DFT-r2SCAN predicts that a (100)-oriented elpasolite BiCs₂F₆Na surface (terminated by half a plane of Cs₂F₂, with NaBiF₄ beneath) has a surface energy per unit area of 0.35 J/m2.